the conversion of adsorbed cod and O into adsorbed cyclo[CCH₂CH₂CHCHCH₂CH₂CH] and OH on Rh(100) (cod: 1,5-cyclooctadiene) was studied in r²SCAN+rVV10//rev-vdW-DF2 (remark: the same calculation in rev-vdW-DF2 missed its lab check), where its ETS − EIS, with the reactants adsorbed separately as the initial state equals 0.95 eV.